Simulation summary

formula  symmetry  case  method  remark  result
hexagonal tungsten dioxide  P6₃/mmc, #194  temperature: 300  r²SCAN+U+rVV10  -  maximum directional κL at 300 K from the r2SCAN+U phonon Boltzmann transport equation 255.42 W/m-K; lattice thermal conductivity along the least conductive direction at 300 K (BTE, r2SCAN+U) 3.20 W/m-K; lattice thermal conductivity anisotropy κ_max/κ_min at 300 K (r2SCAN+U, BTE) 79.92; κl,avg (300 K, isotopically pure, BTE, r²SCAN+U) 182.09 W/m-K; mean phonon Γ/ω at 300 K (r2SCAN+U BTE) 0.4 %; wave-like tunneling fraction of the lattice thermal conductivity at 300 K from the Boltzmann transport equation with r2SCAN+U 0.0 %
monoclinic manganese(III) fluoride  C2/c, #15  temperature: 300  r²SCAN+U  without scattering by spins  maximum directional κL at 300 K from the r2SCAN+U phonon Boltzmann transport equation 5.93 W/m-K; κl,avg (300 K, isotopically pure, BTE, r²SCAN+U) 4.63 W/m-K; BTE-calculated LTC along the a axis at 300 K using r2SCAN+U 4.63 W/m-K; lattice thermal conductivity along the b axis at 300 K (BTE, r2SCAN+U) 3.34 W/m-K; c-axis lattice thermal conductivity at 300 K from the Boltzmann transport equation with r2SCAN+U 5.35 W/m-K
α-sodium cobalt oxide  -  temperature: 300  r²SCAN+U  -  maximum directional κL at 300 K from the r2SCAN+U phonon Boltzmann transport equation 52.98 W/m-K; smallest principal value of the r2SCAN+U lattice thermal conductivity tensor at 300 K 16.09 W/m-K; ratio of the largest to the smallest principal lattice thermal conductivity at 300 K in r2SCAN with a Hubbard U correction 3.3; κl,avg (300 K, isotopically pure, BTE, r²SCAN+U) 40.71 W/m-K; average frequency-normalised phonon broadening at 300 K at the r2SCAN+U level 0.8 %; wave-like tunneling fraction of the lattice thermal conductivity at 300 K from the Boltzmann transport equation with r2SCAN+U 0.0 %
delafossite silver cobalt oxide  R3̄m, #166  temperature: 300  r²SCAN+U  -  maximum directional κL at 300 K from the r2SCAN+U phonon Boltzmann transport equation 97.44 W/m-K; lattice thermal conductivity along the least conductive direction at 300 K (BTE, r2SCAN+U) 41.99 W/m-K; lattice thermal conductivity anisotropy κ_max/κ_min at 300 K (r2SCAN+U, BTE) 2.32; κl,avg (300 K, isotopically pure, BTE, r²SCAN+U) 80.09 W/m-K; mean phonon Γ/ω at 300 K (r2SCAN+U BTE) 0.4 %; wave-like tunneling fraction of the lattice thermal conductivity at 300 K from the Boltzmann transport equation with r2SCAN+U 0.0 %
ScAlMoO6  P321  temperature: 300  r²SCAN+U  -  maximum directional κL at 300 K from the r2SCAN+U phonon Boltzmann transport equation 4.54 W/m-K; κl,avg (300 K, isotopically pure, BTE, r²SCAN+U) 4.20 W/m-K; 4-phonon to total scattering rate ratio τ_4ph⁻¹/τ_tot⁻¹ for heat-carrying modes (phonon BTE, r2SCAN+U, 300 K) 6 %; Λ50 (r2SCAN+U phonon BTE, 300 K) 36.8 nm
cubic manganese tetrafluoride  P4₃32, #212  temperature: 300  r²SCAN+U  without scattering by spins  maximum directional κL at 300 K from the r2SCAN+U phonon Boltzmann transport equation 1.37 W/m-K; κl,avg (300 K, isotopically pure, BTE, r²SCAN+U) 1.37 W/m-K; BTE-calculated LTC along the a axis at 300 K using r2SCAN+U 1.37 W/m-K; lattice thermal conductivity along the b axis at 300 K (BTE, r2SCAN+U) 1.37 W/m-K; c-axis lattice thermal conductivity at 300 K from the Boltzmann transport equation with r2SCAN+U 1.37 W/m-K
HT-lithium cobalt oxide  -  temperature: 300  r²SCAN+U  -  maximum directional κL at 300 K from the r2SCAN+U phonon Boltzmann transport equation 41.23 W/m-K; smallest principal value of the r2SCAN+U lattice thermal conductivity tensor at 300 K 8.49 W/m-K; ratio of the largest to the smallest principal lattice thermal conductivity at 300 K in r2SCAN with a Hubbard U correction 4.9; κl,avg (300 K, isotopically pure, BTE, r²SCAN+U) 30.75 W/m-K; average frequency-normalised phonon broadening at 300 K at the r2SCAN+U level 1.4 %; wave-like tunneling fraction of the lattice thermal conductivity at 300 K from the Boltzmann transport equation with r2SCAN+U 1 %